DFT results

crystal & method & dTS(Mo-N), breaking bond [angstrom] & ν_imag of the transition state (magnitude, slab frozen) [1/cm] & transition-state net Bader charge of the adsorbate [e] & ZPE correction to the forward barrier [eV] \\
\hline
the reaction MoO2(NH)Br2* → MoO2Br2* + NH* on Mo/N-terminated β-Mo2N(001) & rev-vdW-DF2 & 3.76 & 98 & -1.90 & -0.05 \\